With LAK on r2SCAN geometries, we obtain for an In atom (neighbours O at 2.12, 2.15, 2.17, 2.25 and 2.43 Å; H at 1.91 Å; nearest metal Zn at 3.01 Å; 1.91 Å from the defect) at an O vacancy holding two H (charge 0; as two H on metals; the missing O was bonded to 2 In and 1 Ga; nearest metals Ga at 1.7 Å, In at 2.0 Å, In at 2.4 Å, Ga at 3.3 Å and Zn at 3.8 Å) in amorphous InGaZnO4 of low density (4.75 g/cm³) (remark: such values missed their lab check, which had only other elements; a learned potential made the glass) a ¹¹⁵In nuclear quadrupole coupling constant (C_Q) of -194 MHz and a η (EFG) of 0.59.